First-principles data

* low-density amorphous structure of InGaZnO4 at 4.75 grams per cubic centimetre, O atom (bonded to 3 In and 1 Zn at 2.04 to 2.23 Å), defect-free, melt-quenched sample 7: r2SCAN (remark: such values missed their lab check; a learned potential made the glass) nuclear quadrupole coupling constant C_Q of ¹⁷O 2.61 MHz, asymmetry parameter η of the electric field gradient tensor 0.81